Computed values

We ran r2SCAN+D3(BJ) on a neutral Br-site vacancy in ordered YOBr$_{0.5}$I$_{0.5}$ [P4mm] (48 atoms per supercell) and found that its net spin moment of the cell is 1 μB and its largest spin moment on one atom is 0.026 μB. We ran r²SCAN on Pb at the Ga position in Ga$_2$In$_6$O$_8$Pt [Fm-3m] (site fraction 1/4) and found that its net spin moment of the cell is 1 μB and its largest spin moment on one atom is 0.045 μB. We ran r²SCAN on Mn at the Fe position in clinopyroxene FeLiO$_6$Si$_2$ [C2/c] (site fraction 1/4) (remark: not the ground state) and found that its net spin moment of the cell is 19 μB and its largest spin moment on one atom is 4.050 μB. When Sb at the S position (site 2 of 3) in BeCrS$_7$Y$_3$ [P6$_3$] (site fraction 1/14) is calculated with LDA (remark: not the ground state), the net spin moment of the cell is 5.05 μB and the largest spin moment on one atom is 2.547 μB.